Computed values

formula & symmetry & case & method & result \\
\hline
VNbO$_4$ & Cmmm & - & DFT-PBE & near-Fermi-level density of states (DOS, window half-width ≈ 0.2 eV) 0.593 states/eV per atom; largest on-site spin moment 1.598 μ_B; ΔE (vs. Pc phase) 18.38 meV atom⁻¹ \\
CoPd$_3$GeSi$_3$ & Pm & (001) biaxial strain, ε = +2% & DFT-PBEsol & near-Fermi-level density of states (DOS, window half-width ≈ 0.2 eV) 0.284 states/eV per atom; E$_{strain}$ 8.063 meV atom⁻¹; average in-plane stress (tensile positive) 4.552 GPa \\